First-principles data

Calculations on BaPb$_{2}$(AsO$_{4}$)$_{2}$ in R$\bar{3}$m, #166 with r²SCAN yield an effective mass of electrons of 0.78 m_e. Calculations on LaTeCl in Pnma, #62 with r2SCAN+rVV10 yield a frequency of the softest optical mode at the Brillouin-zone center of 62 cm-1 and a maximum zone-center phonon frequency with LO-TO splitting of 223 cm-1. With r2SCAN+rVV10, we obtain for SrMg$_{4}$Sb$_{2}$Te$_{2}$ in R$\bar{3}$m, #166 a cell volume per atom of 28 Å^3/atom. With r²SCAN, we obtain for LiTlSe in P4/nmm a theoretical bandgap energy of 1.1 eV. With r2SCAN, from the optical spectrum, we obtain for SrCaN in R3m, #160 an intraband plasma energy ħω_p of 2.71 eV. Calculations on Cu$_{6}$SnWSe$_{8}$ in F$\bar{4}$3m, #216 with r²SCAN yield a heat of formation of -0.4 eV atom⁻¹. With PBEsol, Reuss's bound at 300 K, we obtain for ScRu$_{2}$Al in Fm$\bar{3}$m, #225 a PBEsol-calculated K$_{Reuss}$ at 300 K of 175.3 GPa. Calculations on WBeB in I4$_{1}$md, #109 with r²SCAN yield a ρ$_{calc}$ of 12.20 g/cm3, an E$_{coh}$ of 6.24 eV atom⁻¹ and a density of states at the Fermi level of 0.314 per eV per atom. With r²SCAN, we obtain for Ba$_{2}$BiRhO$_{6}$ in Fm$\bar{3}$m, #225 a cell volume per atom of 15 Å^3/atom. Calculations on indium orthovanadate-V with r2SCAN+rVV10 yield a ρ$_{calc}$ of 5.85 g/cm3, an E$_{hull}$ (compound itself excluded from the hull) of 29 meV/atom and an E$_{coh}$ of 5.45 eV atom⁻¹. Experiment gives InVO4 (phase not stated) a density of 4.61 g/cm³ (crystalline phase). With r²SCAN, we obtain for CaCu$_{2}$H$_{5}$ in Cmmm, #65 a ρ$_{calc}$ of 4.24 g/cm3, an E$_{coh}$ of 2.87 eV atom⁻¹ and a density of states at the Fermi level of 0.12 per eV per atom. With r2SCAN+rVV10, we obtain for Ca3O2 in P-3m1 a bandwidth of hyperbolic dispersion of 0.16 eV, a C* of 27, a perceptual lightness L* of 48, an a* (+ red, − green) of 22, a b* of 15 and an integrated solar absorptance A$_{sol}$ of an optically flat surface of 68 %. With r2SCAN+rVV10, we obtain for Cs2Cd2IBr5 in I422 an effective mass of electrons of 0.24 m_e. With r²SCAN, we obtain for CaLaSi$_{4}$ in P6/mmm, #191 a ρ$_{calc}$ of 3.85 g/cm3, an E$_{hull}$ (compound itself excluded from the hull) of 69 meV/atom, an E$_{coh}$ of 4.61 eV atom⁻¹ and a density of states at the Fermi level of 0.44 per eV per atom. Calculations on NaSbTe$_{2}$ in Fdd2, #43 with the Wannier-Mott model (on r2SCAN's masses and permittivity) yield a Wannier-Mott exciton radius of 51.9 Å and a Wannier–Mott exciton Rydberg energy Ry* of 0.011 eV. With HSE, we obtain for KSbBr$_{4}$ in Pnna, #52 a theoretical lowest direct bandgap of 3.65 eV.